Calculated properties

S1 Se1 Sn1 Zn1 [R3m], two-dimensional (2D) nanosheet, 3 layers | LDA (remark: doubtful) | ionization potential 5.2 eV
Cd4 S3 Te1 [R3m], (11-20) surface plane, 6.3 Å film | SG4 (remark: doubtful: it includes the strain energy of another functional's geometry) | surface energy γ 0.3 J/m2
Cu3 Pd2 Rh1 [P4/mmm] | PBEsol+DMFT | maximum dynamically screened moment of a d shell in the paramagnetic state 0.307 μB | largest instantaneous d-shell moment m_inst 1.219 μB | quasiparticle mass enhancement factor m*/mb 1.228
Fe5Al2 [R-3m], (10-11) surface, 10.2 Å film | HSEsol | calculated band-gap energy 0.0 eV
ScAgTe2 [P-3m1], (10-10) surface, 10.8 Å film | r²SCAN | calculated band-gap energy 0.7 eV
C2 Mg1 Na2 O6 [R-3], neutral missing magnesium atom, 44-atom cell | r²SCAN | average outward displacement of the defect's nearest neighbors 0.225 Å | largest displacement of a host atom 0.240 Å
Fe1 Ga1 Hf1 Ir1 [F-43m], palladium incorporated on the iridium sublattice, 1 in 8 | PBEsol | DOS within ~0.4 eV of EF 0.406 states/eV per atom
Ni4 Pt3 [Immm], (0 1 0) surface plane, 8.9 Å film | MACE-MPA-0 (machine-learned potential) | surface energy γ 2.2 J/m2